{"compound": "a 4-atom Mo cluster on monolayer 1T-SnS2", "system": "lowest flat-lying form", "method": "r2SCAN+rVV10", "remark": "the flat form isn't level", "shortest Mo-Mo distance within the cluster [Å]": 2.18, "shortest distance to a surface S atom [Å]": 2.34, "net Bader charge on the cluster [e]": 2.58, "net Hirshfeld spin moment on the cluster [μB]": 0.0, "adhesion energy against the free cluster frozen in this shape (positive if bound) [eV]": 7.61}
{"compound": "Mo_2 adsorbed on TMS-functionalized α-cristobalite SiO2(101) (2.4 O-TMS and 2.4 OH groups per nm²)", "system": "lowest-energy 3D or upright configuration", "method": "r2SCAN+rVV10", "remark": "may include a change of the surface itself; an atom lies within the surface", "shortest Mo-Mo distance within the cluster [Å]": 2.00, "shortest distance to a surface H atom [Å]": 2.44, "net Bader charge on the cluster [e]": 0.26, "net Hirshfeld spin moment on the cluster [μB]": 0.1, "adhesion energy against the free cluster frozen in this shape (positive if bound) [eV]": 0.93}
{"compound": "Mo_6 cluster on the clean RuO2(110) surface", "system": "lowest-energy 3D or upright configuration", "method": "DFT (PBEsol)", "remark": "the slab's magnetism may be an artefact; the heaped form may be barely stable, or a saddle", "shortest Mo-Mo distance within the cluster [Å]": 2.43, "shortest distance to a surface O atom [Å]": 1.89, "net Bader charge on the cluster [e]": 4.49, "net Hirshfeld spin moment on the cluster [μB]": 0.1, "adhesion energy against the free cluster frozen in this shape (positive if bound) [eV]": 20.93}
{"compound": "6-atom Mo cluster on the Cu(100) surface", "system": "energetically preferred flat adsorption geometry", "method": "r2SCAN+rVV10", "shortest Mo-Mo distance within the cluster [Å]": 2.16, "shortest distance to a surface Cu atom [Å]": 2.56, "net Bader charge on the cluster [e]": 1.08, "net Hirshfeld spin moment on the cluster [μB]": 0.0, "adhesion energy against the free cluster frozen in this shape (positive if bound) [eV]": 13.15}
{"compound": "3-atom Mo cluster on the Ru(0001) surface", "system": "energetically preferred flat adsorption geometry", "method": "r2SCAN+rVV10", "shortest Mo-Mo distance within the cluster [Å]": 2.49, "shortest distance to a surface Ru atom [Å]": 2.46, "net Bader charge on the cluster [e]": 1.08, "net Hirshfeld spin moment on the cluster [μB]": 0.0, "adhesion energy against the free cluster frozen in this shape (positive if bound) [eV]": 11.95}
{"compound": "Mo_5 adsorbed on pristine rutile TiO2(110)", "system": "lowest-energy 3D or upright configuration", "method": "r2SCAN+rVV10", "remark": "the program warned about an electronic state; depends on the slab's thickness", "shortest Mo-Mo distance within the cluster [Å]": 2.44, "shortest distance to a surface O atom [Å]": 2.06, "net Bader charge on the cluster [e]": 2.59, "net Hirshfeld spin moment on the cluster [μB]": 0.0, "adhesion energy against the free cluster frozen in this shape (positive if bound) [eV]": 10.49}
{"compound": "a 4-atom Mo cluster on monolayer MoSe2", "system": "lowest heaped or upright form", "method": "r2SCAN+rVV10", "shortest Mo-Mo distance within the cluster [Å]": 2.20, "shortest distance to a surface Se atom [Å]": 2.41, "net Bader charge on the cluster [e]": 1.22, "net Hirshfeld spin moment on the cluster [μB]": 0.0, "adhesion energy against the free cluster frozen in this shape (positive if bound) [eV]": 4.52}
{"compound": "Mo_4 cluster on β-Si3N4(10-10) with 4.5 NH2 and 4.5 NH groups per nm²", "system": "energetically preferred flat adsorption geometry", "method": "r2SCAN+rVV10", "remark": "may include a change of the surface itself", "shortest Mo-Mo distance within the cluster [Å]": 2.24, "shortest distance to a surface H atom [Å]": 2.26, "net Bader charge on the cluster [e]": 0.18, "net Hirshfeld spin moment on the cluster [μB]": 1.7, "adhesion energy against the free cluster frozen in this shape (positive if bound) [eV]": 3.84}
{"compound": "a 4-atom Mo cluster on bare Si0.5Ge0.5(100), with buckled dimers (p(2×2))", "system": "lowest heaped or upright form", "method": "r2SCAN+rVV10", "remark": "an atom lies within the surface; the heaped form may be barely stable, or a saddle", "shortest Mo-Mo distance within the cluster [Å]": 2.32, "shortest distance to a surface Si atom [Å]": 2.46, "net Bader charge on the cluster [e]": 1.16, "net Hirshfeld spin moment on the cluster [μB]": 0.4, "adhesion energy against the free cluster frozen in this shape (positive if bound) [eV]": 10.61}
{"compound": "a 6-atom Mo cluster on hydroxylated α-Al2O3(0001), with 15.3 bridging OH per nm²", "system": "lowest heaped or upright form", "method": "r2SCAN+rVV10", "shortest Mo-Mo distance within the cluster [Å]": 2.14, "shortest distance to a surface O atom [Å]": 2.22, "net Bader charge on the cluster [e]": 0.16, "net Hirshfeld spin moment on the cluster [μB]": 0.0, "adhesion energy against the free cluster frozen in this shape (positive if bound) [eV]": 3.02}